{"formula": "bare Ag(111)", "case": "ordered monolayer of the phosphonic acid C6H6F9O3P (R-PO(OH)2 → RPO3H* + ½ H2, R = 1H,1H,2H,2H-perfluorohexyl), 3.47 molecules per nm², 1 per cell", "xc": "rev-vdW-DF2", "gauche defect count of the molecular tails [per cell]": 0, "mean number of surface anchoring bonds [per molecule]": 3, "average O–Ag bond length (molecule–surface) [angstrom]": 2.39}
{"formula": "rutile SnO2, clean (110) surface", "case": "ordered monolayer of the phosphonic acid C4H11O3P (R-PO(OH)2 → RPO3H* + H*, R = butyl, H* on a surface anion), 3.11 molecules per nm², 2 per cell", "xc": "rev-vdW-DF2", "remark": "sensitive to the slab's thickness; a proton has passed between the heads, so the equation gives their average form", "gauche defect count of the molecular tails [per cell]": 0, "mean number of surface anchoring bonds [per molecule]": 1.5, "average O–Sn bond length (molecule–surface) [angstrom]": 2.10}
{"formula": "α-quartz SiO2(10-10) with 7.6 vicinal silanols per nm²", "case": "ordered monolayer of the silanetriol C10H7F17O3Si (O-H* + R-Si(OH)3 → O-Si(OH)2R* + H2O, R = 1H,1H,2H,2H-perfluorodecyl), 3.82 molecules per nm², 1 per cell", "xc": "rev-vdW-DF2", "remark": "the silanes aren't cross-linked", "gauche defect count of the molecular tails [per cell]": 0, "mean number of surface anchoring bonds [per molecule]": 1, "Si(molecule)–O(surface) bond length [angstrom]": 1.70}
{"formula": "bare Cu(110)", "case": "ordered monolayer of the thiol C12H26S (R-SH → RS* + ½ H2, R = dodecyl), 3.72 molecules per nm², 1 per cell", "xc": "rev-vdW-DF2", "remark": "without the metal adatoms that real thiolates bind", "gauche defect count of the molecular tails [per cell]": 0, "mean number of surface anchoring bonds [per molecule]": 2, "average S–Cu bond length (molecule–surface) [angstrom]": 2.29}